Calculated properties

At the optB86b-vdW level, a P-on-C substitution (site 5 of 5) in Si6C5Ge (space group #6) (20% P-doped) shows a density of states N(E) averaged over approximately EF ± 0.4 eV of 0.144 states/eV per atom.
According to r2SCAN, neutral Ti on the Ag site in Ti-Ag-Al compound Ti2AgAl3 (space group #156) (24-site supercell) has a density of states N(E) averaged over approximately EF ± 0.4 eV of 0.703 states/eV per atom.
At the vdW-DF3-opt2 level, neutral Ge on the Te site (site 2 of 2) in Y8GaGe3Te4 (space group #166) (32-site supercell) shows a density of states N(E) averaged over approximately EF ± 0.4 eV of 0.533 states/eV per atom.
At the rVV10 level, a Sc-on-Mo substitution (site 3 of 3) in TiMo3S7Te (space group #156) (sublattice concentration 1/9) shows a density of states N(E) averaged over approximately EF ± 0.4 eV of 0.367 states/eV per atom, a spin polarisation of the electronic states near the Fermi level of 14.26 %, a M_tot per cell of 1.722 μB and a maximum site-projected spin moment of 0.383 μB.
At the r2SCAN+SOC level, a neutral vacant Ti site (5-fold site) in ordered Zr2.5Ti2.5Ge3 (space group #38) (32-site supercell) shows a density of states N(E) averaged over approximately EF ± 0.4 eV of 0.585 states/eV per atom.
At the r2SCAN level, the W-Ir compound WIr7 (space group #225) shows a density of states N(E) averaged over approximately EF ± 0.4 eV of 0.682 states/eV per atom.
According to HISS, θ-MnN (space group #139) has a density of states N(E) averaged over approximately EF ± 0.4 eV of 0.197 states/eV per atom and a maximum site-projected spin moment of 3.837 μB. Experiment gives MnN (θ, tetragonally distorted rocksalt, I4/mmm) an ordered moment of 3.3 μB (for Mn, 298 K, neutron powder diffraction).
At the LDA level, a neutral vacant Cu site in V-Pd-Cu compound V2PdCu (space group #123) (32-site supercell) shows a density of states N(E) averaged over approximately EF ± 0.4 eV of 1.088 states/eV per atom.
At the r2SCAN+D3(BJ)+SOC level, a neutral vacant Y site in Mg-Y-Cu compound Mg3Y2Cu (space group #166) (24-site supercell) shows a density of states N(E) averaged over approximately EF ± 0.4 eV of 0.804 states/eV per atom.
According to r2SCAN, Sn substituting for Si in NiSiP2 (space group P3m1) (11.1% Sn) has a density of states N(E) averaged over approximately EF ± 0.4 eV of 0.363 states/eV per atom.
At the r2SCAN+D3(BJ)-ATM level, the Y-Zn-Ga compound YZn2Ga2 (space group #129) shows a density of states N(E) averaged over approximately EF ± 0.4 eV of 0.236 states/eV per atom.
According to HSE06+D3(BJ), 1T-NbS2 (space group #164) has a density of states N(E) averaged over approximately EF ± 0.4 eV of 0.421 states/eV per atom.
At the LDA level, a neutral vacant Nb site in niobium aluminum boride (Nb4AlB) (space group #124) (24-site supercell) shows a density of states N(E) averaged over approximately EF ± 0.4 eV of 0.687 states/eV per atom.
According to OFR2, a S-on-Te substitution (site 2 of 2) in scandium telluride (ScTe) (space group #194) (6.25% S-doped) (remark: doubtful: the average over energy may be far from the value at the Fermi level itself, and can even change the other way) has a density of states N(E) averaged over approximately EF ± 0.4 eV of 0.698 states/eV per atom.
At the r2SCAN level, an ultrathin sheet of Hf3ZrTiSe9Cl (dopant pair: middle) shows a density of states N(E) averaged over approximately EF ± 0.4 eV of 0.347 states/eV per atom.
According to r2SCAN-L, the neutral Te self-interstitial in La4AsTe7 (space group #115) (24-site supercell) (remark: doubtful) has a density of states N(E) averaged over approximately EF ± 0.4 eV of 0.307 states/eV per atom.